First-principles data

C diffusion in bulk Mo
functional: RPBE
remark: the same calculation in r2SCAN missed its lab check
energy penalty for substitutional occupancy by C relative to its most stable state there: 1.24 eV
energy penalty for interstitial occupancy by C relative to its most stable state there: 0.00 eV

C diffusion along the coincidence interface of Cu(111) with N-terminated WC-type TaN(0001), commensurate 4:3 interface supercell, rotated 30°, TaN strained -0.6%/-0.6%
functional: RPBE
remark: the same calculation in r2SCAN missed its lab check; an idealized interface
energy penalty for substitutional occupancy by C relative to its most stable state there: 0.00 eV
energy penalty for interstitial occupancy by C relative to its most stable state there: 0.23 eV

carbon diffusion along the Σ5 (310)[001] symmetric tilt grain boundary in fcc iridium
functional: RPBE
remark: the same calculation in r2SCAN missed its lab check
energy penalty for substitutional occupancy by C relative to its most stable state there: 1.04 eV
energy penalty for interstitial occupancy by C relative to its most stable state there: 0.00 eV